Formula; Symmetry; System; Method; Remark; Result; observed
WN; P6₃/mmc, no. 194; -; revPBE; -; "density of states within about 0.2 eV of the Fermi level 0.396 states/eV per atom; mean Fermi velocity 8.026 10⁵ m/s"; -
zinc-blende AlAs; F-43m, no. 216; +1.5% biaxial strain in the (001) plane; GW (G0W0@PBE); -; calculated band gap 1.88 eV; unstrained AlAs (F-43m): band gap 2.16 eV (298 K)
Rb2CaZnF6; P4/mmm; -; PET-MAD-S 1.6 (machine-learned potential); -; energy of formation -3.28 eV per atom; -
6H-ZnS; -; started as P63mc (form 2); DFT-PBE; -; energy relative to the P63mc (form 1) structure -0.51 meV/atom; -
Ba₂NiCl₄I₂; I4/mmm, no. 139; -; DFT (LDA); doubtful: it includes the strain energy of another functional's geometry; energy of formation -1.80 eV per atom; -
In₂AlP₃; I-4m2, no. 119; -; MACE-MPA-0 (machine-learned potential); -; "shear modulus (Hill average) 35.19 GPa; Young's modulus (Hill average) 91.90 GPa; elastic constant C11 136.0 GPa; elastic constant C12 35.19 GPa; elastic constant C13 64.10 GPa; elastic constant C33 110.9 GPa"; -
Tl₂AgTiF₆; Fm-3m, no. 225; -; SevenNet-l3i5 (machine-learned potential); -; lowest optical phonon at the zone centre (negative if imaginary) -65.02 cm⁻¹; -
PtNiSi₂; Pmn2₁, no. 31; -1% uniaxial strain along [010]; DFT-PBEsol; -; "density of states within about 0.2 eV of the Fermi level 0.268 states/eV per atom; energy relative to the unstrained cell 0.818 meV/atom; uniaxial stress, positive in tension -1.676 GPa"; -